First-principles data

ωB97M-V without VV10//ωB97X-D3(BJ) gives gaseous ReO (name: rhenium monoxide) (remark: a ground state's spin is unsure; lacks the spin-orbit correction) an electric dipole moment of 2.70 D.
ωB97X-D3(BJ) gives gaseous Rh(acac)(CO) (acac: acetylacetonate) an electric dipole moment of 2.96 D.
ωB97M-V without VV10//ωB97X-D3(BJ) gives gaseous HfCp(OMe) (name: (cyclopentadienyl)(methoxo)hafnium) (remark: spin-contaminated) an electric dipole moment of 0.31 D.
ωB97M-V without VV10//ωB97X-D3(BJ) gives gaseous W(CO)4(NCMe) (name: (acetonitrile)tetracarbonyltungsten) an electric dipole moment of 10.67 D.
scalar-relativistic r²SCAN predicts that a free pair of neutral vanadium and rhodium atoms (lowest electronic state found, positive if the Rh end is positive) has a dipole moment at a separation of 0.25 Å of -0.08 D, a dipole moment at a separation of 0.3 Å of 1.09 D, a dipole moment at a separation of 0.35 Å of -0.36 D, a dipole moment at a separation of 0.4 Å of -1.99 D, a dipole moment at a separation of 0.45 Å of -3.73 D and a dipole moment at a separation of 0.5 Å of 1.85 D.
scalar-relativistic r²SCAN gives a free pair of neutral manganese and platinum atoms (lowest electronic state found, positive if the Pt end is positive) a dipole moment at a separation of 1.3 Å of 0.81 D, a dipole moment at a separation of 1.4 Å of 0.47 D, a dipole moment at a separation of 1.5 Å of -0.18 D, a dipole moment at a separation of 1.6 Å of -0.73 D, a dipole moment at a separation of 1.8 Å of -1.87 D and a dipole moment at a separation of 2 Å of -2.83 D.
ωB97M-V without VV10//ωB97X-D3(BJ) gives gaseous GaMe(NCO) (name: (isocyanato)(methyl)gallium) an electric dipole moment of 3.60 D.
ωB97M-V without VV10//ωB97X-D3(BJ) predicts that gaseous PbMe4 (name: tetramethyllead) has an electric dipole moment of 0.00 D.
PBE0-D3(BJ) predicts that gaseous SiBr3N(CH3)2 has a μ of 2.44 D, a highest occupied molecular orbital (HOMO) level of -7.19 eV, a calculated HOMO-LUMO gap of 6.29 eV, a ZPE of 228.9 kJ mol⁻¹ and a standard molar entropy at 298 K of 444 J/(mol K).
PBE0-D3(BJ) gives gaseous GeH3(OH) a molecular dipole moment of 1.49 D, an energy of the highest-lying occupied molecular orbital of -8.44 eV, a calculated HOMO–LUMO gap of 7.97 eV, a zero-point vibrational energy of 96.1 kJ mol⁻¹, a standard molar entropy at 298 K of 272 J/(mol K) and a harmonic IR peak position of the most intense band of 2136 1/cm.
ωB97M-V without VV10//ωB97X-D3(BJ) predicts that gaseous SiMe(NH2)3 (name: triamino(methyl)silane) has an electric dipole moment of 0.75 D.
scalar-relativistic r²SCAN gives a free pair of neutral selenium and indium atoms (lowest electronic state found, positive if the In end is positive) (remark: the basis may hold a barely bound electron too tightly) a dipole moment at a separation of 0.4 Å of -2.36 D.
ωB97X-D3(BJ) predicts that gaseous In(C2H5)Cl2 has an electric dipole moment of 4.01 D.
scalar-relativistic r²SCAN gives an isolated pair of neutral S and Zr atoms (lowest electronic state found, positive if the Zr end is positive) a dipole moment at a separation of 1.1 Å of 1.15 D, a dipole moment at a separation of 1.2 Å of 1.07 D, a dipole moment at a separation of 1.3 Å of -0.66 D, a dipole moment at a separation of 1.4 Å of 0.17 D, a dipole moment at a separation of 1.5 Å of 1.06 D and a dipole moment at a separation of 1.6 Å of 1.82 D.
scalar-relativistic r²SCAN predicts that a free pair of neutral yttrium and tellurium atoms (lowest electronic state found, positive if the Te end is positive) has a dipole moment at a separation of 2.4 Å of -5.79 D.
scalar-relativistic r²SCAN gives an isolated pair of neutral Pd and Cs atoms (lowest electronic state found, positive if the Cs end is positive) a dipole moment at a separation of 0.8 Å of 0.73 D, a dipole moment at a separation of 0.9 Å of -1.82 D, a dipole moment at a separation of 1 Å of 1.08 D, a dipole moment at a separation of 1.1 Å of 2.22 D, a dipole moment at a separation of 1.2 Å of 2.86 D and a dipole moment at a separation of 1.3 Å of 3.28 D.